DFT-HSE06 predicts that Zn2Cd2SeTe3 (space group C2) has a mass density of 5.584 g/cm3, an average nearest-neighbor distance of 2.606 angstrom, a lattice constant a of 13.85 angstrom, a lattice constant b of 6.265 angstrom, a c lattice constant of 6.260 angstrom and an angle between the a and c axes of the conventional cell of 116.5 deg.
DFT-PBEsol gives Sn4ZnSe5 (space group I4) a mass density of 6.167 g/cm3, an average nearest-neighbor distance of 2.718 angstrom, a lattice constant a of 9.182 angstrom, a c lattice constant of 5.972 angstrom and an average Zn-site bond length (5 nearest neighbors) of 2.643 angstrom.